tetragonal HfZrNi2Au2Si4 (P-4m2, no. 115), periodic 1/1 multilayer by HSE06 → density of states within about 0.4 eV of the Fermi level 0.264 states/eV per atom